silicon clathrate VIII, +3.6% axial strain along [001] at fixed cross-section | DFT-PBE | mean distance to the nearest neighbour 2.384 Å | shortest distance from Si to its first shell of neighbours 2.374 Å | longest distance from Si to its first shell of neighbours 2.446 Å
Fe14CoNi intermetallic (space group Cmmm), -1.5% (001) biaxial strain, out-of-plane dimension fixed | DFT-PBE | mean distance to the nearest neighbour 2.428 Å | shortest distance from Co to its first shell of neighbours 2.428 Å | longest distance from Co to its first shell of neighbours 2.438 Å
TiMoN2 (titanium molybdenum nitride) (space group P-6m2), at the lattice parameters of ZrMoN2 | DFT-PBE | density of states within about 0.2 eV of the Fermi level 0.593 states/eV per atom | mean Fermi velocity 1.965 10⁵ m/s
cubic AlBiO3, at p = 8 GPa | PBEsol+D3 | calculated smallest direct gap 1.790 eV
NbWO5 (niobium tungsten oxide) (space group Amm2) | DFT (r2SCAN) | density of states within about 0.2 eV of the Fermi level 0.406 states/eV per atom
GeSi2N4 (space group P2_1/m), (001) in-plane biaxial strain of -1% | PET-OMAD-S (machine-learned potential) | volume 10.9 Å³/atom
Ti2TaCo6Pt3 intermetallic (space group Pmm2) | DFT-PBE (remark: doubtful: it includes the strain energy of another functional's geometry) | formation energy -0.39 eV/atom
SrPbZr2O6 (strontium lead zirconium oxide) (space group P4/mmm), at the lattice parameters of SrCaZr2O6 | r2SCAN+rVV10 | electron effective mass 0.82 m_e
PtNiSi2 (platinum nickel silicide) (space group Pmn2_1) | DFT (r2SCAN) | volume 13.6 Å³/atom
Nb2AgCu intermetallic (space group P4mm) | DFT-PBEsol (remark: without LO-TO splitting) | highest zone-center phonon 201 cm-1
VFe3P4O16 (space group Pm) | PBE+U | largest spin moment on one atom 4.330 μB
MgCd2ZnSe4 (magnesium cadmium zinc selenide) (space group Pmmm), at p = 3 GPa | PET-OMat-S (machine-learned potential) | volume 21.2 Å³/atom
MoTi3CN (space group Imm2) | DFT (r2SCAN) | volume 12.9 Å³/atom
PrVO3 (praseodymium vanadium oxide) (space group Pm-3m) | hybrid DFT (HSE06) | calculated band gap 0.00 eV
B2 AgCd | DFT-PBEsol | bulk modulus 98 GPa
NdLaB4C4 (space group P4/m) | DFT-PBEsol | formation energy -0.48 eV/atom